Simulation summary

crystal; symmetry; case; method; remark; result
amorphous In-Zn oxide (In:Zn = 2:1); -; "In atom (neighbours O at 2.08, 2.11, 2.14, 2.29, 2.38 and 2.53 Å; nearest metal In at 3.15 Å; 2.24 Å from the defect) at an O vacancy (charge +2; the missing O was bonded to 3 In; nearest metals In at 2.0 Å, In at 2.0 Å, In at 2.2 Å, In at 3.4 Å and In at 3.4 Å)"; r²SCAN ΔSCF; "not checked against measurements; a learned potential made the glass; without the cell's charged background, about 0.2 eV higher per unit of positive charge"; In 3d core-level binding energy shift relative to the In average in the defect-free film -0.13 eV
amorphous mixed oxide of indium, gallium and zinc in the atomic proportions 2:1:3; -; "H atom (neighbours Zn at 1.66 Å (which has 3 O), Zn at 1.72 Å (3 O); nearest O at 2.77 and 2.97 Å) at an O vacancy holding one H (charge +1; as H on metal; the missing O was bonded to 1 Ga and 3 Zn; nearest metals Zn at 1.8 Å, Zn at 2.0 Å, Zn at 2.3 Å, Ga at 2.9 Å and Zn at 3.4 Å)"; DFT-r2SCAN; "such values missed their lab check, which had only other elements; a learned potential made the glass"; "²H quadrupole coupling constant C_Q 0.047 MHz; EFG asymmetry parameter η 0.84"
a Ga vacancy near the interface of pseudomorphic Al0.25Ga0.75N on GaN(0001); -; 1.6 Å into the Al0.25Ga0.75N from interface 1, the Ga face, (0001), of GaN against Al0.25Ga0.75N, at a site bonded to 4 N; DFT-HSE06; "one site in one model; a metastable level; a broken-symmetry spin state; this method missed its lab check"; "vertical transition level relative to the valence band maximum of GaN, q = +1 → 0 1.04 eV; lattice relaxation energy following the vertical +1 → 0 transition 0.36 eV; vertical transition level relative to the valence band maximum of GaN, q = 0 → +1 0.33 eV; lattice relaxation energy following the vertical 0 → +1 transition 0.35 eV; ΔQ between the relaxed geometries of charge states +1 and 0 1.5 amu^½ Å"
Si(111) capped by a monolayer of H, one on each topmost Si; -; etch step Cl2(g) → Cl (on a further Si) + Cl (on its neighbour Si), with the surface's Si-Si and Si-Si parted, and Si-H formed (the first reaction of Cl2 near the Si-Si back bond of (*Si)3SiH), 1.15 nm² cell; rev-vdW-DF2//r²SCAN+rVV10; "r2SCAN+rVV10 missed its lab check on barriers; another bond may react more easily"; "activation energy E_a, referenced to the adsorbed state 0.48 eV; transition-state energy vs. reactants at infinite separation 0.22 eV; activation barrier in the reverse direction 1.23 eV; max_(i<j) (E_j − E_i) along the reaction path 0.48 eV"
sinoite (disilicon dinitride oxide); -; B_{Si}-N_{O} pair, charge -1, spin 1/2, about C1 symmetry, nucleus: B with 4 N at 1.51 to 1.60 Å, part of the defect, 1.51 Å from the atom with the most spin; DFT-HSE06; in a test radical the isotropic part was over 25% off the all-electron value; "A(¹¹B) principal value (smallest in magnitude) -17.0 MHz; boron-11 HFC principal value (second largest in magnitude) -25.4 MHz; largest-magnitude principal value of A(¹¹B) -26.8 MHz; core contribution to A_iso(¹¹B) 2.52 MHz"
RuSi (ruthenium monosilicide); Pm-3m; point defect Pd_{Si}; DFT-r2SCAN; "not checked against measurements; may not be converged with the cell's size"; dissolution energy of Pd with elemental bulk Pd and Si as reference states 1.70 eV
amorphous Ga-Zn-O with Ga:Zn = 2:1; -; Ga atom (bonded to 4 O at 1.80 to 1.91 Å), defect-free, quenched sample 4; LAK on r²SCAN geometries; "such values missed their lab check; a learned potential made the glass"; ⁷¹Ga QCC (C_Q) 17.2 MHz
amorphous In-Ga-Zn oxide (In:Ga:Zn = 1:3:6); -; O atom (bonded to 1 Ga and 2 Zn at 1.84 to 1.94 Å), defect-free, quenched sample 6; LAK on r²SCAN geometries; "such values missed their lab check; a learned potential made the glass"; ¹⁷O quadrupolar coupling constant C_Q 4.71 MHz
single scandium atom substituted into the iridium lattice 1.8 Å beneath the (100) face; -; -; rev-vdW-DF2; the real surface reconstructs, unlike this one; "signed vertical distance of Sc above the clean slab's top atoms -1.80 Å; off-centre displacement of the scandium atom 0.03 Å; r(Sc–nearest Ir) 2.66 Å; q_Bader(Sc) 1.46 e; largest atomic displacement in the host lattice 0.04 Å"
TiSi2(001) (Strukturbericht C54, clean surface); -; "surface Ti atom (bonded to 8 Si, and to Cl and Mo of the adsorbate; 0.1 Å above the adsorbate-free surface's top heavy atom) beside reacted MoOCl4 (split into Cl2Mo (on Si and Ti), O (on Si and Ti) and 2 × Cl (on Ti)), coverage 0.64 per nm²"; RPBE ΔSCF on r²SCAN+rVV10 geometries; "its lab check passed, but had no case like this; the thin slab distorts; the surface is metastable, as it has a lower form; its calibration, in a metal, may not carry over; other products may be lower"; Ti 2p3/2 binding energy (referenced to the Fermi level, calibrated to one measured line) 454.03 eV
CuAu-I ordered InGaAs2; P-4m2; Te_{As}-V_{As} pair, In and Ga in alternate (001) planes (the real alloy is mostly random), charge 0, atom: In with 1 Ga at 2.71 Å, 2 As at 2.80 to 2.82 Å, 1 In at 2.94 Å and 1 Te at 3.43 Å, part of the defect; r²SCAN ΔSCF; "such values missed their lab check, which had only other elements; one k-point can split like atoms by about 0.3 eV"; "In 3d core-level shift relative to the perfect crystal -0.19 eV; initial-state In 3d binding-energy shift with respect to the pristine crystal -0.01 eV; final-state term of the In 3d CLS (referenced to the defect-free bulk) -0.18 eV"
amorphous HfO2 on amorphous SiO2; -; "O atom (bonded to 1 O at 1.45 Å, 1 Si at 1.75 Å and 1 Hf at 2.33 Å; bonded to the added O; 1.7 Å into the amorphous SiO2 from the interface) at interstitial O (charge 0; 2.2 Å into the amorphous SiO2 from the interface) in a stack"; r²SCAN ΔSCF on HSE06 geometries; "atoms' shifts narrowly missed their lab check; one small model of the interface; a final state kept from drawing electrons into an empty level; includes this model's interface dipole"; oxygen 1s binding energy minus its average over the interior of the amorphous HfO2 lacking the defect 3.68 eV
clean Si(001)-2×1, strained by −3.0% in its plane; -; reaction Bi (adatom) + Si (top layer) → Bi (top layer) + Si (adatom) (an adatom's exchange into the top layer), 2.22 nm² cell; r²SCAN+rVV10; -; "zero-point vibrational energy correction to the barrier height -0.04 eV; ZPE correction to the reaction energy -0.01 eV"
amorphous In-Zn-O with In:Zn = 5:1; -; "O atom (of a hydroxyl; neighbours In at 2.23 Å (which has 6 O), In at 2.26 Å (5 O), In at 2.28 Å (5 O); H at 0.984 Å; 0.98 Å from the defect) at interstitial H (charge +1; as a hydroxyl; nearest metals In at 2.4 Å, In at 2.6 Å, Zn at 2.8 Å, In at 2.8 Å and In at 2.8 Å), 1 eV broadening, energy scale calibrated to ZnO's measured peak"; LAK with a full core hole on r²SCAN geometries; "not checked against measurements; a learned potential made the glass"; "O K-edge XAS peak cross-section (1st of 2 peaks) 1.44 Mb; σ_abs at O K-edge peak 2 of 2 0.84 Mb"
amorphous In-Zn oxide (In:Zn = 1:3); -; "O atom (bonded to 4 Zn; to 5 Zn without the defect; 2.29 Å from the defect) at an O vacancy (charge +2; the missing O was bonded to 4 Zn; nearest metals Zn at 1.8 Å, Zn at 1.9 Å, Zn at 2.0 Å, Zn at 2.1 Å and Zn at 3.0 Å)"; HSE06 on r²SCAN geometries; "such values missed their lab check; a learned potential made the glass"; ¹⁷O quadrupolar coupling constant C_Q -2.79 MHz
diamond (carbon); -; point defect Cr_{C}, charge 0, spin 1, about Td symmetry, nucleus: Cr with 12 C at 1.78 to 2.57 Å, part of the defect and with the most spin; PBEsol on HSE06 geometries; not checked against measurements; ⁵³Cr quadrupole coupling constant 0.00 MHz